Calculated properties

(101) surface of α-cristobalite SiO2 with a single-silanol density of 4.9 nm⁻², O atom (in H5O3Si2; bonded to H and O; accepting an H bond from O, donating an H bond to O) of the adsorbed product of the step O-SiH2(SiH3)* + O3 → O-SiH(SiH3)(OOOH)* (earlier: Si3H8 binds at O-H and loses SiH3 as SiH4), θ = 0.61 nm⁻² | PBEsol ΔSCF on r²SCAN+rVV10 geometries (remark: not checked against measurements; the product may have lower forms; less sure, as electrons probably drifted into a level that the hole pulls down) | O 1s binding energy shift relative to O bonded to O in gas-phase O3 -2.44 eV
hydroxylated monoclinic HfO2 (-111) facet with 2.3 terminal OH and 2.3 μ-OH groups per nm², O atom (bonded to C and Ti, and to Hf of the surface; one of 2 alike) of intact adsorbed Ti(OiPr)4, θ = 0.57 nm⁻² | HSE06 ΔSCF on r²SCAN+rVV10 geometries (remark: not checked against measurements) | O 1s core-level shift (CLS) vs. O bonded to C and Ti in gas-phase Ti(OiPr)4 -0.22 eV
hexagonal lanthanum sesquioxide, Ge_La–Y_La pair, charge -3, atom: O with 4 La at 2.37 to 3.26 Å and 1 Y at 2.38 Å, 2.4 Å from the defect | HSE06 ΔSCF on r²SCAN geometries (remark: such values missed their lab check) | O 1s binding energy shift with respect to the corresponding site in the pristine bulk -0.55 eV | O 1s XPS chemical shift vs. the mean of all oxygen sites in the defect-free crystal -0.81 eV
amorphous mixed oxide of indium, gallium and zinc in the atomic proportions 5:1:3, O atom (neighbours Zn at 1.93 Å (which has 3 O), Zn at 2.05 Å (5 O), Ga at 2.06 Å (5 O), In at 2.19 Å (5 O); 2.49 Å from the defect) at an O vacancy holding one H (charge +1; as H on metal; the missing O was bonded to 1 In, 1 Ga and 1 Zn; nearest metals Ga at 1.7 Å, Zn at 1.8 Å, In at 2.3 Å, Zn at 3.4 Å and In at 3.5 Å) | r²SCAN ΔSCF (remark: not checked against measurements; a learned potential made the glass; without the cell's charged background, about 0.2 eV higher per unit of positive charge) | O 1s core-level shift (CLS) from the mean O binding energy in the pristine film 0.12 eV
amorphous In-Ga-Zn oxide (In:Ga:Zn = 1:3:6), O atom (neighbours Ga at 1.86 Å (which has 4 O), Zn at 1.97 Å (5 O), Zn at 2.03 Å (4 O), Zn at 2.07 Å (4 O)), defect-free, quenched sample 6 | LAK ΔSCF on r²SCAN geometries (remark: not checked against measurements; a learned potential made the glass) | O 1s core-level shift (CLS) from the mean O binding energy in the pristine film -0.01 eV
La-doped HfO2/SiO2 bilayer on the Si(001) substrate, O atom (bonded to 2 Si at 1.64 to 1.65 Å with an angle of 141°; 2.0 Å from the defect's centre; at the Si/SiO2 interface at the channel's lower face) at a Si dangling bond (backed by two Si and one O) with added F (charge 0; 0.2 Å into the amorphous SiO2 from the Si/SiO2 interface at the channel's lower face) in a stack | PBEsol ΔSCF on HSE06 geometries (remark: atoms' shifts narrowly missed their lab check; one small model of the interface) | ΔBE of O 1s (reference: mean line inside the a-SiO2 on top of the channel, defect absent) -1.05 eV | initial-state part of the O 1s shift relative to the mean line inside the amorphous SiO2 on the channel's upper face without the defect -0.02 eV | screening part of the O 1s core-level binding-energy shift vs. the average line in defect-free a-SiO2 on the channel's upper face -1.03 eV
amorphous InGa3Zn2O8 capped with amorphous Al2O3, added O atom (bonded to 1 Ga at 1.90 Å, 1 Zn at 2.04 Å and 2 In at 2.25 to 2.29 Å; 6.5 Å into the amorphous InGa3Zn2O8 from the interface) at interstitial O (charge -2; 6.5 Å into the amorphous InGa3Zn2O8 from the interface) in a stack | r²SCAN ΔSCF on HSE06 geometries (remark: atoms' shifts narrowly missed their lab check; one small model of the interface; includes a wider rearrangement of the stack; atoms move off their sites) | ΔBE(O 1s) vs. the interior mean of defect-free amorphous InGa3Zn2O8 -0.34 eV
bare Co(0001), O atom (bonded to C, and to 2 Co of the surface) of intact adsorbed tricarbonyl(1,3-cyclohexadiene)ruthenium, coverage 1.19 per nm² | PBEsol ΔSCF on r²SCAN+rVV10 geometries (remark: not checked against measurements) | core-level O 1s binding-energy shift (relative to O bonded to C in gaseous Ru(chd)(CO)3, after adding the adsorbate-free surface's work function) -2.47 eV
amorphous mixed oxide of indium, gallium and zinc in the atomic proportions 3:1:2, O atom (of a hydroxyl; neighbours Zn at 1.89 Å (which has 4 O), Zn at 1.97 Å (5 O); H at 0.968 Å; 0.97 Å from the defect) at interstitial H (charge -1; as a hydroxyl; nearest metals Zn at 2.4 Å, Zn at 2.5 Å, Ga at 2.9 Å, Ga at 3.2 Å and In at 3.3 Å) | r²SCAN ΔSCF (remark: a learned potential made the glass; it may ionize in a larger cell; metals trap two of the electrons, and in HSE06 such forms are almost never as stable as charge +1; includes a lasting rearrangement of the glass; without the cell's charged background, about 0.2 eV higher per unit of positive charge) | O 1s core-level shift (CLS) from the mean O binding energy in the pristine film 1.20 eV
bixbyite yttrium sesquioxide, Ge_Y–H_i pair, charge 0, on the Y site with 6 O at 2.28 Å, atom: O with 3 Y at 2.14 to 2.25 Å, 2.7 Å from the defect | r²SCAN ΔSCF (remark: such values missed their lab check) | ΔEB(O 1s) relative to the perfect crystal -0.69 eV | initial-state term of ΔEB(O 1s) (defective minus perfect crystal) -0.55 eV | screening contribution to the O 1s binding-energy shift with respect to the pristine crystal -0.14 eV
amorphous In2O3 capped with amorphous HfO2, O atom (bonded to 4 In at 2.08 to 2.31 Å; 2.1 Å from the defect's centre; 3.2 Å into the amorphous In2O3 from the interface) at an O vacancy (charge +2; 1.3 Å into the amorphous In2O3 from the interface) in a stack | HSE06 ΔSCF (remark: atoms' shifts narrowly missed their lab check; one small model of the interface; includes a wider rearrangement of the stack) | O 1s binding energy shift with respect to the same atom without the defect 1.09 eV
hydroxylated (0001) surface of α-Al2O3 with a bridging OH density of 15.3 nm⁻², O atom (in AlHO; bonded to H and Al) of the adsorbed product of the step (O)2AlCl* + H2O → (O)2Al(OH)* + HCl (earlier: AlCl3 monomer binds at O-H and loses Cl as HCl, then the grafted group loses Cl as HCl to another O-H), θ = 0.73 nm⁻² | r²SCAN ΔSCF on r²SCAN+rVV10 geometries (remark: not checked against measurements; the product may have lower forms) | O 1s binding energy shift relative to O bonded to 2 H in gas-phase H2O -4.42 eV | ΔBE_initial(O 1s) vs. O bonded to 2 H in H2O(g) -2.38 eV | final-state term of ΔBE(O 1s) vs. gas-phase H2O (reference O bonded to 2 H) -2.04 eV
amorphous mixed oxide of indium, gallium and zinc in the atomic proportions 2:3:1, O atom (neighbours Ga at 1.83 Å (which has 4 O), Ga at 1.92 Å (4 O), In at 2.36 Å (6 O), Zn at 2.42 Å (5 O)), defect-free, melt-quenched sample 7 | HSE06 ΔSCF on r²SCAN geometries (remark: not checked against measurements; a learned potential made the glass) | O 1s core-level shift (CLS) from the mean O binding energy in the pristine film 0.40 eV
amorphous In-Zn oxide (In:Zn = 2:1), O atom (of a hydroxyl; neighbours In at 2.25 Å (which has 6 O), In at 2.26 Å (5 O), In at 2.39 Å (6 O); H at 0.988 Å; 0.99 Å from the defect) at interstitial H (charge -1; as a hydroxyl; nearest metals In at 2.6 Å, In at 2.8 Å, In at 2.8 Å, In at 2.8 Å and In at 3.2 Å) | r²SCAN ΔSCF (remark: a learned potential made the glass; it may ionize in a larger cell; metals trap two of the electrons, and in HSE06 such forms are almost never as stable as charge +1; includes a lasting rearrangement of the glass; without the cell's charged background, about 0.2 eV higher per unit of positive charge) | O 1s core-level shift (CLS) from the mean O binding energy in the pristine film 0.97 eV
amorphous mixed oxide of indium, gallium and zinc in the atomic proportions 1:1:4, O atom (neighbours Zn at 1.88 Å (which has 4 O), Zn at 2.01 Å (4 O), In at 2.17 Å (4 O), In at 2.38 Å (4 O); 2.62 Å from the defect) at an O vacancy holding one H (charge -1; as H on metal; the missing O was bonded to 1 In, 1 Ga and 2 Zn; nearest metals Ga at 1.9 Å, Zn at 2.1 Å, In at 2.4 Å, Zn at 2.6 Å and In at 3.3 Å) | r²SCAN ΔSCF (remark: not checked against measurements; a learned potential made the glass; it may ionize in a larger cell; metals trap two of the electrons, and in HSE06 such forms are almost never as stable as charge +1; without the cell's charged background, about 0.2 eV higher per unit of positive charge) | O 1s core-level shift (CLS) from the mean O binding energy in the pristine film -0.57 eV
amorphous In-Ga mixed oxide with a molar In-to-Ga ratio of 3:1, O atom (neighbours In at 2.06 Å (which has 5 O), In at 2.09 Å (4 O), In at 2.14 Å (6 O); 3.53 Å from the defect) at an O vacancy (charge +2; the missing O was bonded to 3 In; nearest metals In at 2.5 Å, In at 2.6 Å, In at 2.9 Å, Ga at 3.1 Å and In at 3.2 Å) | LAK ΔSCF on r²SCAN geometries (remark: not checked against measurements; a learned potential made the glass; includes a lasting rearrangement of the glass; without the cell's charged background, about 0.2 eV higher per unit of positive charge) | O 1s core-level shift (CLS) from the mean O binding energy in the pristine film 0.32 eV
amorphous InGaZnO4 capped with amorphous Al2O3, O atom (bonded to 2 Ga at 1.83 to 2.12 Å and 2 Zn at 2.00 to 2.03 Å; 1.8 Å from the defect's centre; 3.8 Å into the amorphous InGaZnO4 from the interface) at an O vacancy (charge +2; 3.9 Å into the amorphous InGaZnO4 from the interface) in a stack | r²SCAN ΔSCF on HSE06 geometries (remark: atoms' shifts narrowly missed their lab check; one small model of the interface; includes a wider rearrangement of the stack; an unsure alignment) | ΔBE(O 1s) vs. the interior mean of defect-free amorphous InGaZnO4 0.41 eV
amorphous In-Ga mixed oxide with a molar In-to-Ga ratio of 1:2, O atom (neighbours Ga at 1.82 Å (which has 4 O), In at 2.06 Å (5 O), In at 2.12 Å (6 O)), defect-free, melt-quenched sample 6 | LAK ΔSCF on r²SCAN geometries (remark: not checked against measurements; a learned potential made the glass) | O 1s core-level shift (CLS) from the mean O binding energy in the pristine film -0.18 eV
amorphous InGaZnO4 cooled from the melt at 3 K/ps, O atom (neighbours Ga at 1.83 Å (which has 4 O), Ga at 1.84 Å (4 O), In at 2.33 Å (4 O); 3.62 Å from the defect) at an O vacancy (charge 0; the missing O was bonded to 1 In, 1 Ga and 1 Zn; nearest metals Zn at 1.5 Å, In at 1.6 Å, Ga at 2.6 Å, Ga at 3.3 Å and In at 3.7 Å) | HSE06 ΔSCF on r²SCAN geometries (remark: not checked against measurements; a learned potential made the glass) | O 1s core-level shift (CLS) from the mean O binding energy in the pristine film 0.16 eV
C-face 4H-SiC(000-1) with 1 ML of H in on-top sites, O atom (bonded to C and Si of the surface) of adsorbed atomic O, θ = 1.02 nm⁻² | r²SCAN ΔSCF on r²SCAN+rVV10 geometries (remark: not checked against measurements; at best metastable, as a reacted form is lower; a bond of the surface opens) | O 1s binding energy shift relative to O bonded to 2 H in gas-phase H2O -5.26 eV | ΔBE_initial(O 1s) vs. O bonded to 2 H in H2O(g) -1.55 eV | final-state term of ΔBE(O 1s) vs. gas-phase H2O (reference O bonded to 2 H) -3.71 eV
amorphous In-Ga mixed oxide with a molar In-to-Ga ratio of 2:1, O atom (of a hydroxyl; neighbours Ga at 1.86 Å (which has 5 O), Ga at 1.96 Å (6 O); H at 1.014 Å; 1.01 Å from the defect) at an O vacancy holding two H (charge +2; as one H on metal and a hydroxyl; the missing O was bonded to 1 In and 2 Ga; nearest metals Ga at 1.8 Å, Ga at 2.0 Å, In at 2.6 Å, In at 3.3 Å and In at 3.3 Å) | HSE06 ΔSCF on r²SCAN geometries (remark: a learned potential made the glass; includes a lasting rearrangement of the glass; without the cell's charged background, about 0.2 eV higher per unit of positive charge) | O 1s core-level shift (CLS) from the mean O binding energy in the pristine film 1.28 eV
ZrSiO4 (zirconium(IV) silicate) (I4_1/amd), Al_Si–H_i pair, charge 0, atom: O with 1 Al at 1.71 Å and 2 Zr at 2.04 to 2.21 Å, 1.7 Å from the defect | PBEsol ΔSCF on r²SCAN geometries (remark: such values missed their lab check) | ΔEB(O 1s) relative to the perfect crystal -0.75 eV
clean (110)-oriented InP surface, O atom (bonded to O, and to P of the surface) of intact adsorbed O2, θ = 0.68 nm⁻² | r²SCAN ΔSCF on r²SCAN+rVV10 geometries (remark: not checked against measurements; a bond of the surface opens; less sure, as electrons probably drifted into a level that the hole pulls down) | O 1s binding energy shift relative to O bonded to 2 H in gas-phase H2O -2.91 eV | final-state term of ΔBE(O 1s) vs. gas-phase H2O (reference O bonded to 2 H) -5.10 eV
amorphous Ga-Zn mixed oxide with a molar Ga-to-Zn ratio of 2:1, O atom (neighbours Ga at 1.84 Å (which has 4 O), Ga at 1.89 Å (3 O), Zn at 2.05 Å (4 O); 2.44 Å from the defect) at an O vacancy (charge 0; the missing O was bonded to 2 Ga and 1 Zn; nearest metals Ga at 1.4 Å, Ga at 1.7 Å, Zn at 2.1 Å, Ga at 3.5 Å and Ga at 3.8 Å) | HSE06 ΔSCF on r²SCAN geometries (remark: not checked against measurements; a learned potential made the glass) | O 1s core-level shift (CLS) from the mean O binding energy in the pristine film -0.31 eV
rhombohedral lanthanum aluminium oxide (R-3c), Zn_Al center, charge -1, atom: O with 1 Al at 1.83 Å, 1 Zn at 2.03 Å and 4 La at 2.44 to 2.90 Å, 2.0 Å from the defect | r²SCAN ΔSCF (remark: such values missed their lab check) | ΔEB(O 1s) relative to the perfect crystal -0.48 eV | initial-state term of ΔEB(O 1s) (defective minus perfect crystal) -0.32 eV | screening contribution to the O 1s binding-energy shift with respect to the pristine crystal -0.16 eV
SiO2 on polar GaN surfaces, added O atom (bonded to 4 Ga at 1.98 to 2.22 Å; 1.4 Å into the GaN from the interface at the Ga face (0001) of GaN) at an N vacancy with added O (charge 0; spin moment 1 μB; 1.4 Å into the GaN from the interface at the Ga face (0001) of GaN) in a stack | HSE06 ΔSCF (remark: atoms' shifts narrowly missed their lab check; one small model of the interface; the mean of any spin-split line; includes this model's interface dipole) | ΔBE(O 1s) vs. the interior mean of defect-free amorphous SiO2 -0.19 eV
bare (-111) surface of monoclinic ZrO2, O atom (in C12H10Co2O6; bonded to C; one of 4 alike) of reacted dicobalt hexacarbonyl tert-butylacetylene (rearranged), θ = 0.75 nm⁻² | PBEsol ΔSCF on r²SCAN+rVV10 geometries (remark: not checked against measurements; other products may be lower; less sure, as electrons probably drifted into a level that the hole pulls down) | core-level O 1s binding-energy shift (relative to O bonded to C in gaseous CCTBA) -0.64 eV
GeO2 on Ge(001), O atom (bonded to 2 Ge at 1.74 to 1.77 Å with an angle of 129°; 4.2 Å from the defect's centre; at the interface) at a Ge dangling bond (backed by three Ge) (charge -1; 1.1 Å into the Ge from the interface) in a stack | PBEsol ΔSCF on HSE06 geometries (remark: atoms' shifts narrowly missed their lab check; one small model of the interface) | O 1s binding energy shift with respect to the same atom without the defect -0.20 eV | O 1s core-level shift in the initial-state approximation, with respect to the same atom in the absence of the defect -0.18 eV | core-hole screening contribution to the O 1s shift with respect to the same atom in the absence of the defect -0.02 eV
Si4O5N2/Si(001) interface, O atom (bonded to 2 Si at 1.63 to 1.64 Å with an angle of 135°; 2.8 Å from the defect's centre; 4.4 Å into the amorphous Si4O5N2 from the other interface) at an O vacancy (charge 0; 4.2 Å into the amorphous Si4O5N2 from the interface) in a stack | PBEsol ΔSCF on HSE06 geometries (remark: atoms' shifts narrowly missed their lab check; one small model of the interface) | ΔBE(O 1s) vs. the interior mean of defect-free amorphous Si4O5N2 -0.34 eV | initial-state contribution to the O 1s core-level shift relative to the mean line position inside defect-free amorphous Si4O5N2 -0.06 eV | core-hole relaxation contribution to the O 1s chemical shift vs. the defect-free a-Si4O5N2 interior average -0.28 eV
AlN(10-10), with one NH2 on each top Al and one H on each top N, O atom (bonded to Mo; accepting an H bond from N; one of 2 alike) of intact adsorbed MoO2Cl2, coverage 1.08 per nm² | HSE06 ΔSCF on r²SCAN+rVV10 geometries (remark: not checked against measurements; less sure, as electrons probably drifted into a level that the hole pulls down) | O 1s XPS chemical shift referenced to the O atom bonded to Mo in the free MoO2Cl2 molecule -3.69 eV
cubic scandium sesquioxide (Ia-3), N_O–Zr_Sc pair, charge 0, on the Sc site with 6 O at 2.08 to 2.16 Å, atom: O with 1 Zr at 2.09 Å and 3 Sc at 2.13 to 2.20 Å, 2.1 Å from the defect | r²SCAN ΔSCF (remark: such values missed their lab check) | ΔEB(O 1s) relative to the perfect crystal 0.27 eV | initial-state term of ΔEB(O 1s) (defective minus perfect crystal) 0.26 eV | screening contribution to the O 1s binding-energy shift with respect to the pristine crystal 0.01 eV
amorphous In-Ga-Zn oxide (In:Ga:Zn = 1:1:2), O atom (neighbours Ga at 1.83 Å (which has 4 O), Zn at 1.92 Å (4 O), Zn at 1.92 Å (4 O); 3.45 Å from the defect) at an O vacancy (charge +2; the missing O was bonded to 4 Zn; nearest metals Zn at 2.2 Å, Zn at 2.5 Å, Zn at 2.6 Å, Ga at 3.3 Å and Ga at 3.6 Å) | r²SCAN ΔSCF (remark: not checked against measurements; a learned potential made the glass; without the cell's charged background, about 0.2 eV higher per unit of positive charge) | O 1s core-level shift (CLS) from the mean O binding energy in the pristine film 0.05 eV